Computed values

Compound & Symmetry & Case & Theory & Remark & Result \\
\hline
Mo(110), with half a layer of O in threefold hollows (2×1) & - & C atom (bonded to 2 H and 2 C; one of 2 alike) of intact adsorbed butanal, coverage 0.89 per nm² & r2SCAN+rVV10 & - & interatomic distance between bonded C and H atoms 1.10 Å; shortest C-C bond distance 1.52 Å; largest bond length d(C–C) 1.53 Å; height above the topmost non-hydrogen atom of the adsorbate-free surface 2.5 Å \\
indium gallium zinc oxide & R3m & silicon-on-oxygen substitution (Si$_\text{O}$), Wyckoff 3a site with 1 Zn + 3 In neighbours, mean distance 2.13 Å, chemical potentials set to the elemental phases & rev-vdW-DF2 with HSE06 band edges & a lower state may be missing; an unsure finite-size correction; not checked against measurements & defect formation energy with E$_{F}$ halfway between the VBM and CBM 0.19 eV; most stable charge state with the Fermi level at midgap 4 e \\
α-cristobalite SiO$_{2}$(101) with 4.9 Q³ silanols/nm² & - & Zr atom (in C9H17N2Zr; bonded to 2 N and 5 C, and to O of the surface) of the adsorbed product of the step O-H* + ZrCp(NMe2)3 → O-Zr(C5H5)(NMe2)2* + HNMe2, at a coverage of 0.61/nm² & r2SCAN on r2SCAN+rVV10 geometries & the product may have lower forms & atoms-in-molecules (AIM) charge on Zr in the ground state 2.34 e; Zr Bader charge (core-hole state, incl. hole charge) 2.24 e; adsorbate Bader electron gain in the core-hole state (overstates charge transfer) 0.20 \\
ordered PbZr$_{0.5}$Ti$_{0.5}$O$_{3}$ & R3m & yttrium-on-lead substitution (Y$_\text{Pb}$), site 3a, first shell 9 × O at 2.77 Å on average, μ$_{i}$ = μ$_{i}$(elemental) & rev-vdW-DF2 with HSE06 band edges & not checked against measurements & defect formation energy with E$_{F}$ halfway between the VBM and CBM -5.37 eV; most stable charge state with the Fermi level at midgap 1 e \\
CHCHCHCHC surface species on an MoSi$_{2}$(112) slab (tetragonal, Si-terminated) & - & - & r2SCAN+rVV10//rev-vdW-DF2 & the same calculation in rev-vdW-DF2 missed its lab check; the surface itself rearranges & formation energy (reference species: CH$_{4}$(g), H$_{2}$(g)) 5.67 eV \\
Si(111), with one H on each top Si atom & - & etch step (*Si)GeHCl2 → *SiH + GeCl2(g) (GeCl2 leaving), 1.15 nm² cell & rev-vdW-DF2//r2SCAN+rVV10 & r2SCAN+rVV10 missed its lab check on barriers & activation energy barrier 1.44 eV; activation energy of the reverse reaction starting from the adsorbed products 1.13 eV \\
SiMe3F adsorbed on hydroxylated monoclinic HfO2(-111), with 2.3 terminal OH and 2.3 bridging OH per nm² & - & coverage 0.76 per nm², reacted: split into SiC3H9 (on O) and F (on Hf), 1 Si-F bond opened & HSE06-D3//r2SCAN+rVV10 & not checked against measurements; other products may be lower & adsorption energy with surface reaction, referenced to the gas-phase molecule (exothermic negative) -1.57 eV \\
clean Cu(111) & - & reaction Hf(NMe2)4 → C8H23HfN4* + H* (by C-H scission; Hf(NMe2)4 = tetrakis(dimethylamido)hafnium) at a full inhibitor layer of hexanethiol (bound by HexSH → C6H13S* + ½ H2; 6.1 per nm²), less one molecule per cell,, 1.48 nm² supercell, gas pressure 10 Pa & transition-state theory on r2SCAN+rVV10 & not checked against measurements; a structure isn't fully relaxed; a surface atom is drawn up, over an unknown barrier; from a constrained structure, not a true saddle; includes a rearrangement of the surface; the final products' energy is unknown; the inhibitors move aside, over an unknown barrier; with estimated vibrations & log10 of the net rate per site in s⁻¹ at 150 °C, ignoring competing reactions -41.9; log10 of the net rate per site in s⁻¹ at 250 °C, ignoring competing reactions -34.9; log10 of the net rate per site in s⁻¹ at 350 °C, ignoring competing reactions -30.1 \\
wurtzite AlN doped with Si (6.25% of cation sites), charge-compensated by cation vacancies (2.08% of cation sites) & - & (0001) film, +2% epitaxial strain, one Al$_{44}$Si$_{3}$N$_{48}$ SQS supercell & r2SCAN & not checked against measurements & ε$_{11}$^S (static, ⊥ c) 8.31; low-frequency dielectric constant for E ∥ c, clamped cell 9.73 \\
Ge-Ge bond-breaking step in germanium etching by aqueous F⁻ (cluster model Ge(GeH$_{3}$)$_{3}$-GeH$_{3}$) & - & 3 additional explicit water molecules, 1 M etchant, direct pathway without adduct formation & ωB97M-V/SMD//B3LYP-D4 & this method missed its lab check; ωB97M-V's barriers for Ge and SiGe are far above those from measured etch rates & gas-phase electronic term ΔE‡_gas of the Gibbs energy of activation at 25 °C 39.9 kJ/mol; solvation part of ΔG$_{act}$ (continuum model, T = 25 °C) 82.2 kJ/mol; zero-point energy contribution to the Gibbs free energy of activation at 25 °C -9.7 kJ/mol; thermal enthalpy correction to ΔG‡ (excluding ZPE) at 25 °C -0.2 kJ/mol; activation entropy term −TΔS‡ at 25 °C 57.6 kJ/mol \\
one Mo atom on suspended single-layer 1T-HfSe$_{2}$ with a closest-spaced pair of V_Se, one per face & - & - & RPBE on r2SCAN+rVV10 geometries & the same calculation in r2SCAN+rVV10 missed its lab check; includes a lasting relaxation of the sheet; the empty opening is metastable & maximum binding energy over all sites, relative to the free atom (positive = bound) 3.43 eV; ΔE at the most stable site, relative to an adatom on the defect-free sheet -0.59 eV \\
amorphous Ga-Zn mixed oxide with a molar Ga-to-Zn ratio of 1:5 & - & Zn atom (neighbours O at 1.90, 1.93, 1.98 and 2.02 Å; nearest metal Zn at 2.73 Å; 4.25 Å from the defect) at an O vacancy (charge +1; the missing O was bonded to 1 Ga and 3 Zn; nearest metals Ga at 1.7 Å, Zn at 1.8 Å, Zn at 2.8 Å, Zn at 2.8 Å and Zn at 3.1 Å) & HSE06 on r2SCAN geometries & a learned potential made the glass; this form is never the stable one in HSE06 & integrated s spin density within the atom's PAW sphere 0.004 electrons; n$_{p}$↑ − n$_{p}$↓ within the atomic PAW sphere 0.004 electrons; n$_{d}$↑ − n$_{d}$↓ in the atom's PAW sphere 0.001 electrons \\
amorphous InGaZnO_x (In/Ga/Zn molar ratio 4/1/1) & - & Ga atom (bonded to 4 O at 1.83 to 1.86 Å), sample 3, generated by quenching, no defect introduced & r2SCAN & such values missed their lab check; a learned potential made the glass & ⁷¹Ga quadrupole coupling C_Q (eQV_zz/h) -16.6 MHz; η$_{Q}$ 0.58 \\
scission of the bond to H in gaseous SiH$_{2}$=NH yielding SiHNH & - & parent molecule: silanimine & CCSD(T)//ωB97X-D3(BJ) & not checked against measurements & ΔE$_{diss}$(0 K) 3.42 eV \\
amorphous InGaZnO_x (In/Ga/Zn molar ratio 1/1/4) & - & O atom (bonded to 1 In, 1 Ga and 1 Zn; 3.72 Å from the defect) at interstitial H (charge -1; as H on metal; nearest metals Ga at 1.6 Å, In at 2.2 Å, Zn at 2.5 Å, In at 3.4 Å and Ga at 3.5 Å) & HSE06 on r2SCAN geometries & such values missed their lab check; a learned potential made the glass; usually not the lowest form at this charge; includes a lasting rearrangement of the glass & oxygen-17 quadrupolar coupling C_Q 4.40 MHz \\
hexagonal gallium nitride & - & cadmium-on-gallium substitution (Cd$_\text{Ga}$), total magnetization (μB): 1 for q = 0, 0 for q = -1 & r2SCAN + one-dimensional multiphonon theory with HSE06 coupling & from an extrapolated curve; near or past the s-wave limit, so it only shows fast capture; such values missed their lab check badly, and real capture can be far faster & hole capture cross-section σ$_{p}$ at room temperature via direct multiphonon emission, defect charge q = -1 before capture 3.2e-13 cm² \\
clean Rh(111) & - & C atom (bonded to O and Co; one of 2 alike) of intact adsorbed dicobalt hexacarbonyl tert-butylacetylene, at a coverage of 1.01/nm² & PBEsol ΔSCF on r2SCAN+rVV10 geometries & not checked against measurements; at best metastable, as a reacted form is lower & core-level C 1s binding-energy shift (relative to C bonded to O and Co in gaseous CCTBA, after adding the adsorbate-free surface's work function) -1.81 eV \\
near-interface V_O in a SiO$_{2}$/Si$_{3}$N$_{4}$ stack & - & d = 0.4 Å from interface 2 into a-Si$_{3}$N$_{4}$, local coordination 2 × Si & r2SCAN & one site in one model; shallow levels aren't counted & stable charge state q for any E$_{F}$ in the a-Si$_{3}$N$_{4}$ gap 0.00 e \\
*CH$_{3}$CH(CH$_{3}$)NCH$_{2}$ → *CH$_{3}$CH(CH$_{3}$)NCH + *H on the Ni/Si-terminated NiSi(111) facet & - & - & harmonic transition-state theory on RPBE//rev-vdW-DF2 & - & log10 k$_{f}$(200 °C) in s⁻¹ 7.9; log10 k$_{f}$(300 °C) in s⁻¹ 8.9; log10 k$_{f}$(400 °C) in s⁻¹ 9.6; log10 of the site-normalized backward rate constant in s⁻¹ at unit coverages, 300 °C 7.7; common logarithm of the reaction probability per molecule striking the surface from the gas at 300 °C -0.1 \\
dissociation of adsorbed RuH(PF$_{2}$)$_{2}$(PF$_{3}$)$_{2}$ into adsorbed Ru(PF$_{2}$)$_{2}$(PF$_{3}$)$_{2}$ and H on Ru(0001) & - & - & RPBE//rev-vdW-DF2 & a bond is so stretched that an adsorbate may be little more than its pieces & activation energy from the adsorbed reactant 0.06 eV \\
fragmentation of gaseous GaCl$_{2}$(OH$_{2}$)⁺ to GaCl(OH$_{2}$)⁺ and a neutral Cl atom & - & - & ωB97M-V//ωB97X-D3(BJ) & not checked against measurements & ΔE$_{diss}$(0 K) 3.96 eV \\
gaseous PtI2 & - & name: platinum diiodide & PBE0-D3(BJ)//ωB97X-D3(BJ) & not checked against measurements; the ion may have a lower form & IE_ad 9.25 eV \\
H$_{3}$PO$_{4}$ attack on an In(OH)F(H$_{2}$O)-OIn(OH)$_{2}$(H$_{2}$O) cluster representing In$_{2}$O$_{3}$ with In–O bond rupture in aqueous medium & - & extra explicit H2O: 3, etchant: 1 mol/L, path: alternative to lowest found, mechanism: metal binds incoming group first & ωB97M-V/C-PCM//B3LYP-D4 & this method missed its lab check; the metal has fewer neighbors than in many solids, so may react far more easily than its film; the metal may hold too few waters; ωB97M-V's barriers on metals are below measured ones; forms with a further bridge, which can be much lower, were left out & overall free-energy barrier ΔG‡ (25 °C, largest climb from the reactants or any earlier minimum) 73.3 kJ/mol \\
a-TiO$_{2}$ with a surface OH coverage of 4.1 per nm² & - & dicarbonyl(cyclopentadienyl)(ethyl)ruthenium adsorbed, 1.46 nm² supercell, gas pressure 10 Pa & transition-state theory on optB88-vdW//r2SCAN+rVV10 & not checked against measurements; one patch of a glass that a learned potential made & log10 of the equilibrium site occupancy (fraction of sites) by the intact molecule at 250 °C, neglecting reactions -3.7 \\